Computed values

compound, case, theory, remark, result
aqueous cleavage of the Si-O bond of SiF2-O in the ring SiF2O(SiH2O) (a cluster model of strained SiO2) by acid hydrolysis with H3O⁺, "3 additional explicit H₂O, etchant at 1 mol L⁻¹, associative reaction path", ωB97M-V/C-PCM//B3LYP-D4, "this method missed its lab check; the change with temperature is unreliable; rough, as its top isn't a saddle; probably too high, as the hydronium must stay beside the bond", log10 of the per-bond transition state theory rate in s⁻¹ at 80 °C in 1 M etchant 5.7; log10 of the per-bond transition state theory rate in s⁻¹ at 160 °C in 1 M etchant 5.5
first transition structure in the reaction where HF cleaves the Si–N bond of Si(OH)3–N(SiH3)2 (a molecular model of silicon nitride) in water, "3 further explicit waters, etchant at 1 mol/L, associative path; at this point: Si-F forms and 2 H transfers", B3LYP-D4/C-PCM, -, distance between the central Si and the leaving N 1.740 angstrom; unsigned wavenumber of the imaginary mode 115 cm-1; internuclear distance of the nascent Si–F bond 2.057 angstrom; angle θ between the incipient bond and the bond to the leaving group (LG) 85 degrees
an O vacancy in amorphous In-Zn oxide (In:Zn = 2:1), mean over samples, HSE06 (relaxed in HSE06), a learned potential made the glass; not checked against measurements, "long-range diffusion barrier relative to the most stable site, q = +2 1.15 eV"
non-crystalline InGaZnO4 formed by cooling at 270 kelvin per picosecond, "O atom (bonded to 1 In, 1 Ga and 1 Zn; 3.00 Å from the defect) at an O vacancy holding one H (charge +1; as H on metal; the missing O was bonded to 2 In and 1 Ga; nearest metals Ga at 1.5 Å, In at 2.2 Å, In at 2.7 Å, Ga at 3.5 Å and Ga at 3.6 Å)", r2SCAN, such values missed their lab check; a learned potential made the glass, C_Q(¹⁷O) 5.71 MHz; quadrupole asymmetry parameter η 0.53